compound & symmetry & case & functional & remark & result \\
\hline
trigonal Au2Ga2Sn & P-3m1, #164 & - & PET-OMat-S (machine-learned potential) & without LO-TO splitting & maximum zone-center phonon frequency (no LO-TO splitting) 144 cm-1 \\
GaAlS2 & P-6m2 & - & DFT (LDA) & - & formation energy per atom -0.8 eV per atom \\
cubic MgS2 & Pa-3, #205 & under biaxial strain of +2% in the (001) plane & GW (G0W0 from r2SCAN) & - & computed min. direct gap 4.470 eV \\
CuAgHgSnS4 & I-4 & +2.25% biaxial strain in the (001) plane & DFT (LDA) & - & energy relative to the unstrained structure 4.094 meV per atom; mean biaxial stress (tension positive) 1.339 GPa \\
rhombohedral SrCu2Al & R-3m, #166 & - & PET-MAD-S 1.6 (machine-learned potential) & - & V/N 21 A^3/atom \\
V2Cu & P21/m & - & DFT-PBEsol & - & V/N 12 A^3/atom \\
Mg4ZnS2Te2Se & Cm & - & DFT-r2SCAN & - & conduction-band effective mass 0.23 m0 \\
RhAl3S6 & R-3 & -0.8% uniaxial strain along [0001] & DFT (LDA) & - & energy relative to the unstrained structure 0.328 meV per atom; applied uniaxial stress (σ > 0 for tension) -0.759 GPa \\
tetragonal Mg4RhAg & P4/mmm, #123 & - & DFT-PBEsol & - & bulk resistivity × MFP, basal plane 13.09 10⁻¹⁶ Ω m²; c-axis resistivity–mean free path product 16.62 10⁻¹⁶ Ω m²; Voigt-Reuss-Hill Poisson ratio ν_VRH 0.263; polycrystalline longitudinal elastic wave velocity vl 4.889 km/s; shear sound speed (polycrystalline) 2.771 km/s; Debye temperature ΘD from the average sound velocity 351.6 K \\
monoclinic ordered CuAlSe1.5Te0.5 & C2, #5 & - & DFT-PBEsol & without LO-TO splitting & maximum zone-center phonon frequency (no LO-TO splitting) 353 cm-1 \\
TiAl3-type VPt3 & - & (100) biaxial strain, ε∥ = +3%, ε⊥ = 0 & MEAM (force field) & - & energy relative to the unstrained structure 45.65 meV per atom; mean biaxial stress (tension positive) 15.41 GPa \\
tetragonal NaPVO4 & I-4, #82 & - & OFR2 & - & mean density of states in a window of roughly ±0.2 eV centred on EF 0.719 states/eV per atom; spin polarization near EF 100 %; largest local magnetic moment (spin contribution) 2.560 μ_B \\
GeCl2 & P212121 & - & DFT (LDA) & - & computed min. direct gap 2.512 eV \\
Cr3Si & Pm-3n & -3.6% biaxial strain in the (001) plane & DFT-PBEsol & - & mean density of states in a window of roughly ±0.2 eV centred on EF 0.618 states/eV per atom; energy relative to the unstrained structure 58.08 meV per atom; mean biaxial stress (tension positive) -24.83 GPa \\
TiAgAl2 & P-6m2 & - & PET-OMAD-S (machine-learned potential) & - & V/N 16 A^3/atom \\
orthorhombic Al6ZrSn & Amm2, #38 & - & optB88-vdW & doubtful & mean density of states in a window of roughly ±0.2 eV centred on EF 0.405 states/eV per atom \\
tetragonal CsNa2BN2 & I4/mmm, #139 & - & PET-OMAD-S (machine-learned potential) & - & min. optical phonon freq. at Γ (imag. as negative) 97.95 cm-1; mean phonon thermal conductivity κph at a temperature of 300 K 1.985 W m-1 K-1; 300 K lattice thermal conductivity (LTC) transverse to the c axis 2.348 W m-1 K-1; κL along the c axis at 300 K 1.259 W m-1 K-1; average κL at 300 K (isotopically pure) 1.984 W m-1 K-1 \\
orthorhombic CaLaNiCu & Amm2, #38 & - & DFT-PBEsol & - & min. optical phonon freq. at Γ (imag. as negative) 86.17 cm-1 \\
trigonal W2HfSi2C5 & P3m1, #156 & - & DFT-PBEsol & - & mean density of states in a window of roughly ±0.2 eV centred on EF 0.534 states/eV per atom \\
IrAgCu2 & Pmm2 & - & DFT-HSE06 & - & min. optical phonon freq. at Γ (imag. as negative) 58.90 cm-1 \\
cubic Mg2YAg & F-43m, #216 & - & optPBE-vdW & without LO-TO splitting & maximum zone-center phonon frequency (no LO-TO splitting) 238 cm-1 \\
trigonal PtNiSi & P3m1, #156 & uniaxially strained by +3.6% along [1-100] & DFT-r2SCAN & - & dimensionless electron–phonon coupling λel-ph 0.262; electronic mean free path ℓ at 300 K 11.36 nm \\
tetragonal ordered CdS0.5Se0.25Te0.25 & I-4, #82 & - & DD-RSH-CAM & - & computed min. direct gap 1.976 eV \\
monoclinic ordered SnS0.25Se0.5Te0.25 & P2/m, #10 & using the Pb4SSe2Te cell parameters & PET-MAD-S 1.6 (machine-learned potential) & - & min. optical phonon freq. at Γ (imag. as negative) -117.8 cm-1 \\